{"compound": "CdZnSeTe", "space_group": "R3m", "system": "neutral Cd-on-Zn antisite defect, relative to the pure elements, supercell of 28 atoms", "method": "GGA-PBE", "defect formation energy [eV]": 0.16}
{"compound": "gallium(III) arsenide (GaAs)", "system": "(110) surface plane, d_slab = 22.0 Å", "method": "r²SCAN", "mean distance to the nearest neighbour [Å]": 2.444, "distance between the film's outermost nuclei [Å]": 20.50, "shortest distance between two atoms [Å]": 2.420}
{"compound": "ordered W0.75Mo0.25O3", "space_group": "P4mm", "method": "GGA-PBEsol", "theoretical gap between filled and empty levels [eV]": 0.152}
{"compound": "In3Se2S", "space_group": "Cm", "method": "PBE+D3(BJ)", "energy of formation [eV/atom]": -0.51}
{"compound": "Mo12IrRhNi2", "space_group": "Fm-3", "method": "r²SCAN", "remark": "doubtful: it includes the strain energy of another functional's geometry", "energy of mixing from Mo6IrNi and Mo6RhNi in the Pm-3 structure [meV/atom]": -0.588}
{"compound": "SrAuAs", "space_group": "Cmcm", "system": "Si substituting for As, under +3% of biaxial strain in the (10-10) plane (on the ordered crystal's own axes), 1 in 8", "method": "GGA-PBE", "remark": "doubtful", "net spin moment of the cell [μB]": 0.093, "largest spin moment on one atom [μB]": 0.007}
{"compound": "Ta2NbC3", "space_group": "P-3m1", "method": "PET-OMAD-S (machine-learned potential)", "elastic constant C44 [GPa]": 195.2, "Poisson's ratio (Hill average)": 0.285, "longitudinal speed of sound in a polycrystal [km/s]": 6.309, "transverse speed of sound in a polycrystal [km/s]": 3.459, "elastic Debye temperature [K]": 516.7}
{"compound": "ordered Zr0.5Ti0.5Si2", "space_group": "Amm2", "system": "(010) surface plane, d_slab = 5.4 Å", "method": "GGA-PBEsol", "density of states within about 0.2 eV of the Fermi level [states/eV per atom]": 0.820}